Simulation summary

Formula  Space group  System  Theory  Result  expt.
Al2GaCoO6  R3  -  r2SCAN  net magnetization 0.00 μB per atom  -
BiLa2O2  I4/mmm  -  r²SCAN+rVV10  B0 67 GPa  -
BeY2S4  Pnma  -  the study of doping limits (r²SCAN, against HSE06's band edges)  p-type doping limit above the VBM 0.49 eV; n-type doping limit below the conduction band minimum 0.13 eV  -
ScKTeSe  R3m  -  HSE06  computed lowest direct bandgap 2.37 eV; computed Eg (with SOC) 1.37 eV  -
SnHoNaGeTe4  P2/m  -  r²SCAN+rVV10  G-modulus 21 GPa; modulus of elasticity 51 GPa  -
HfW2O6  P21/c  -  r2SCAN  B0 274 GPa  -
Ce2AsO2  P63/mmc  -  r2SCAN  B0 112 GPa  -
ThZrBe2Si2  P-3m1  -  r2SCAN  cell volume per atom 16.7 A^3/atom  -
Ru2Ag2O7  Fd-3m  -  r²SCANh  computed lowest direct bandgap 0.38 eV; crystallographic density Dx 6.90 g/cm3; energy relative to competing phases 33 meV/atom  -
Ga3Ni8LiO16  Pm  -  r²SCAN+U  cell volume per atom 9.7 A^3/atom  -
ordered Hf0.5Zr0.5O2  Cmmm  -  r2SCAN  net magnetization 0.00 μB per atom  -
SrWO4 (strontium tungstate)  I41/amd  -  r²SCAN+rVV10  enthalpy of formation -2.85 eV atom⁻¹  SrWO4 (I41/a): formation enthalpy -393 kcal/mol (298 K)
LiP3H2  Cc  -  HSE06  computed bandgap 2.89 eV  -
Ba15V32Sb2O128Se15  Pm  -  HSE06  computed Eg (with SOC) 1.87 eV  -
CrSrF4  I4/mcm  -  r²SCAN+rVV10  electron band mass 1.12 m_e  -
Al3Na4HSi3O12  P-43n  (110) surface plane  r2SCAN  specific surface energy 0.86 J/m²  -